Calculated properties

crystal, symmetry, system, functional, remark, surface energy [J/m2]
SrLiAs, No. 62, "(010) slab, 9.0 Å film", DFT-r2SCAN, -, 0.7
Tl3Cs2Cl5, No. 12, "(010) slab, 6.8 Å film", DFT-PBEsol, -, 0.2
Sn3Pt2RhLa3, No. 189, "(10-10) slab, 19.7 Å film", MS-PBEl, doubtful: it includes the strain energy of another functional's geometry, 1.1
ZnAgHf, No. 189, "(10-10) slab, 6.7 Å film", BEEF-vdW, doubtful: it includes the strain energy of another functional's geometry, 1.5
CuNi3Ca2Si2, No. 156, "(11-20) slab, 4.0 Å film", DFT-r2SCAN, -, 1.4
MoNb2Ti, No. 216, "(110) slab, 6.8 Å film", DFT-PBEsol, -, 2.4
Fe2CuS3, No. 62, "(010) slab, 4.8 Å film", DFT-r2SCAN, -, 0.8
RhNb, No. 11, "(010) slab, 11.4 Å film", DFT (LDA), doubtful: it includes the strain energy of another functional's geometry, 2.6